DFT results

formula, symmetry, theory, ΔH_f [eV/atom]
La4CoBi2, Cmmm, AM05, -0.62